Compound	Space group	Case	Functional	Remark	Result
Pd3PtZnCd	I4/mmm	-	WC	-	density of states within about 0.4 eV of the Fermi level 0.721 states/eV per atom
Ag1 Au2 Pd7 Sn2	Cm	-	r2SCAN meta-GGA	-	density of states within about 0.4 eV of the Fermi level 0.398 states/eV per atom
Ti2InN MAX phase	-	-	GGA-PBEsol	-	density of states within about 0.4 eV of the Fermi level 0.529 states/eV per atom
Mo2 N4 Ta1 W1	C2	neutral vacant Mo site (Va_Mo) (site 1 of 2), supercell size: 24 atoms	r2SCAN meta-GGA	-	density of states within about 0.4 eV of the Fermi level 0.329 states/eV per atom
Y3Au2Ag3	P31m	-	r2SCAN+SOC	-	density of states within about 0.4 eV of the Fermi level 0.584 states/eV per atom
Co1 Cu1 Ni2	I-4m2	neutral vacant Ni site (Va_Ni) (site 1 of 2), supercell size: 36 atoms	GGA-PBEsol	-	density of states within about 0.4 eV of the Fermi level 1.208 states/eV per atom; spin polarisation near the Fermi level -66.03 %; net spin moment of the cell 24.92 μB; largest spin moment on one atom 1.735 μB
Pt4 Rh7 Ru1	P-3m1	Rh-site Au (Au_Rh) (site 4 of 4), dopant: Au, 14.3%	AM05	-	density of states within about 0.4 eV of the Fermi level 1.338 states/eV per atom
Al1 Fe1 Mn1 Mo1	P4mm	Mn-site Cu (Cu_Mn), site fraction 1/8	v2-sregTM	-	density of states within about 0.4 eV of the Fermi level 0.578 states/eV per atom
Ca4 Cu1	Pm-3m	Cu-site Li (Li_Cu), site fraction 1/8	HSE06 hybrid DFT	-	density of states within about 0.4 eV of the Fermi level 0.820 states/eV per atom
NbCrN	P4/nmm	-	BLYP	-	density of states within about 0.4 eV of the Fermi level 0.403 states/eV per atom
Co3 V1	P63/mmc	-	r2SCAN meta-GGA	-	density of states within about 0.4 eV of the Fermi level 0.814 states/eV per atom
Ga2 In1 Mg5 Y8	I4mm	well-separated dopants	HSE06 hybrid DFT	-	density of states within about 0.4 eV of the Fermi level 0.613 states/eV per atom
Ag2 Ca1 Ge2	I4/mmm	-	GGA-PBEsol	-	density of states within about 0.4 eV of the Fermi level 0.316 states/eV per atom
TiAl3-type Pd3In	I4/mmm	In-site Y (Y_In), dopant: Y, 20%	HSE12s	-	density of states within about 0.4 eV of the Fermi level 0.253 states/eV per atom
B1 I12 Zr6	R-3	-	r2SCAN meta-GGA	-	density of states within about 0.4 eV of the Fermi level 0.170 states/eV per atom
As1 In4 N3	Cm	In-site Al (Al_In) (next to 4 N), site fraction 1/16	r2SCAN meta-GGA	-	density of states within about 0.4 eV of the Fermi level 0.080 states/eV per atom
Cr3 Hf2 Si1	P63/mmc	-	r2SCAN meta-GGA	-	density of states within about 0.4 eV of the Fermi level 0.867 states/eV per atom
Cu2 Ga7 Y3	R-3m	neutral interstitial B atom (B_i), supercell size: 48 atoms	SOGGA	-	density of states within about 0.4 eV of the Fermi level 0.334 states/eV per atom
Si5 Sr3	P31m	-	optB88-vdW	-	density of states within about 0.4 eV of the Fermi level 0.324 states/eV per atom
Ca3 La3 Pd4	C2	-	HSE06 hybrid DFT	-	density of states within about 0.4 eV of the Fermi level 0.607 states/eV per atom
Ga2 Se1 Y2	R-3m	-	OFR2	-	density of states within about 0.4 eV of the Fermi level 0.234 states/eV per atom
Nb1 Se2	P63/mmc	Nb-site Hf (Hf_Nb) (site 1 of 2), site fraction 1/12	GFN1-xTB (tight binding)	doubtful: it relaxed to a cell whose proportions differ from the given one's by over 8%	density of states within about 0.4 eV of the Fermi level 1.040 states/eV per atom
C15 NbCr2	Fd-3m	Cd substituting for Cr, 1 in 16	DFT-LDA	-	density of states within about 0.4 eV of the Fermi level 1.038 states/eV per atom
MgYSn2	P4/mmm	neutral Mg-on-Sn antisite, 32-atom cell	HSE06 hybrid DFT	-	density of states within about 0.4 eV of the Fermi level 0.411 states/eV per atom
Co1 Cu1	P3m1	Co-site Fe (Fe_Co) (site 4 of 4), dopant: Fe, 25%	GGA-PBEsol	-	density of states within about 0.4 eV of the Fermi level 0.816 states/eV per atom; spin polarisation near the Fermi level -29.87 %; net spin moment of the cell 6.887 μB; largest spin moment on one atom 2.235 μB
Al5 In3 N6 P2	P3m1	Al-site Zn (Zn_Al) (site 2 of 5), site fraction 1/15	r2SCAN+SOC	-	density of states within about 0.4 eV of the Fermi level 0.067 states/eV per atom
Al1 Pt5 Sn1	P4/mmm	neutral vacant Pt site (Va_Pt) (11-fold site), supercell size: 28 atoms	r2SCAN meta-GGA	-	density of states within about 0.4 eV of the Fermi level 0.452 states/eV per atom
In1 La1 Rh1	P31m	neutral vacant In site (Va_In), supercell size: 27 atoms	r2SCAN meta-GGA	-	density of states within about 0.4 eV of the Fermi level 0.696 states/eV per atom
Al8 Ca1 Fe4	C2/m	neutral vacant Al site (Va_Al) (14-fold site), supercell size: 26 atoms	GGA-PBEsol	-	density of states within about 0.4 eV of the Fermi level 0.653 states/eV per atom; spin polarisation near the Fermi level -28.25 %; net spin moment of the cell 10.99 μB; largest spin moment on one atom 1.562 μB
S5 Se3 V2 W2	P3m1	neutral vacant vanadium site (Va_V) (next to 6 S), supercell size: 36 atoms	HSE06+D3(BJ)	-	density of states within about 0.4 eV of the Fermi level 0.090 states/eV per atom; largest spin moment on one atom 1.112 μB
Pd6 Zn1 Zr1	P4/mmm	-	optPBE-vdW	-	density of states within about 0.4 eV of the Fermi level 0.623 states/eV per atom
ScCoZn	P31m	Ir substituting for Co (next to 6 Sc and 3 Zn), 1 in 9	TM	-	density of states within about 0.4 eV of the Fermi level 0.753 states/eV per atom